Simulation summary

rev-vdW-DF2 gives Ni(CH3CH(CH2)CH3)(tmeda)Cl adsorbed on Al-terminated NiAl(100) (tmeda: tetramethylethylenediamine) (remark: some starts fell apart, so it may be short-lived) a shortest Ni–Al bond length between adsorbate and surface of 2.54 Å, a shortest Cl–Al bond length between adsorbate and surface of 2.44 Å, a d(Ni–C) in the adsorbate of 2.08 Å, a length of the longest C-C bond within the adsorbed species of 1.57 Å, a longest intra-adsorbate C-N bond length of 1.49 Å and a d(Ni–N) in the adsorbate of 2.27 Å.